{"compound": "Si2CGe", "space_group": "P3m1", "system": "(11-20) face, film 8.5 angstroms in thickness", "method": "DFT-r2SCAN", "theoretical energy gap [eV]": 0.15}
{"compound": "TaNb3Ru4", "space_group": "Cmmm", "system": "(0 1 0) face, film 18.0 angstroms in thickness", "method": "RPBE", "work function φ [eV]": 3.81}
{"compound": "Bi2Sb2SeSTe4", "system": "freestanding sheet", "method": "DFT-PBE", "remark": "doubtful", "ionisation energy [eV]": 4.05}
{"compound": "GeBi2Te4", "space_group": "R-3m", "system": "neutral Bi vacancy defect, pure-element reservoirs, 28-atom supercell", "method": "rVV10", "E_f [eV]": 2.20}